{"formula": "adsorbate-free (111) surface of CoSi2 with Si/Co/Si as its top three atomic layers", "case": "I atom (bonded to Hf; one of 2 alike) of intact adsorbed HfI4, adsorbed at a surface density of 0.91 × 10¹⁴ per cm²", "xc": "RPBE ΔSCF on r2SCAN+rVV10 geometries", "remark": "its lab check passed, but had no case like this; at best metastable, as a reacted form is lower", "I 3d5/2 core-level binding energy relative to E_F (calibrated against one experimental peak) [eV]": 619.39}
{"formula": "hydroxylated anatase TiO2(001) slab with 4.7 terminally bound OH per nm² of surface", "case": "I atom (bonded to Hf, and to Ti of the surface; one of 3 alike) of intact adsorbed HfI4, adsorbed at a surface density of 0.78 × 10¹⁴ per cm²", "xc": "HSE06 ΔSCF on r2SCAN+rVV10 geometries", "remark": "its lab check passed, but had no case like this; the real surface's full reconstruction is left out", "I 3d5/2 binding energy (referenced to the vacuum level of the adsorbate-free surface, calibrated to one measured line) [eV]": 624.82}
{"formula": "bare NiSi(010), in the setting Pnma, whose b is the shortest axis", "case": "I atom (in HfI2; bonded to Hf, and to Ni of the surface; one of 2 alike) of reacted HfI4 (split into HfI2 (on Ni and Si), I (on Ni) and I (on Si)), coverage 0.89 per nm²", "xc": "PBEsol ΔSCF on r2SCAN+rVV10 geometries", "remark": "its lab check passed, but had no case like this; the thin slab distorts; the surface is metastable, as it has a lower form; other products may be lower", "I 3d5/2 core-level binding energy relative to E_F (calibrated against one experimental peak) [eV]": 619.41}
{"formula": "hydroxylated α-Al2O3(0001) (15.3 bridging OH/nm²)", "case": "I atom (bonded to Al; accepting 2 H bonds from O; one of 3 alike) of intact adsorbed AlI3, adsorbed at a surface density of 0.73 × 10¹⁴ per cm²", "xc": "r2SCAN ΔSCF on r2SCAN+rVV10 geometries", "remark": "its lab check passed, but had no case like this", "I 3d5/2 binding energy (referenced to the vacuum level of the adsorbate-free surface, calibrated to one measured line) [eV]": 622.73}
{"formula": "Si(100)-(2×1), with one F on each dimer atom", "case": "I atom (bonded to Si of the surface) of reacted SiH2I2 (split into FH2ISi (with F from the slab, with no bond to the surface) and I (on Si)), coverage 0.85 per nm²", "xc": "r2SCAN ΔSCF on r2SCAN+rVV10 geometries", "remark": "its lab check passed, but had no case like this; other products may be lower", "I 3d5/2 binding energy (referenced to the vacuum level of the adsorbate-free surface, calibrated to one measured line) [eV]": 625.74}
{"formula": "p(2×2)-O/Ir(111) (0.25 ML, fcc hollow)", "case": "I atom (in I3Ti; bonded to Ti) of reacted TiI4 (split into I3Ti (on Ir and O) and I (on Ir)), adsorbed at a surface density of 0.98 × 10¹⁴ per cm²", "xc": "PBEsol ΔSCF on r2SCAN+rVV10 geometries", "remark": "its lab check passed, but had no case like this; other products may be lower", "I 3d5/2 core-level binding energy relative to E_F (calibrated against one experimental peak) [eV]": 618.58}
{"formula": "α-cristobalite SiO2(101) with 4.9 single silanols per nm²", "case": "I atom (bonded to Ga; accepting an H bond from O; one of 3 alike) of intact adsorbed GaI3, coverage 0.61 per nm²", "xc": "PBEsol ΔSCF on r2SCAN+rVV10 geometries", "remark": "its lab check passed, but had no case like this", "I 3d5/2 binding energy (referenced to the vacuum level of the adsorbate-free surface, calibrated to one measured line) [eV]": 625.60}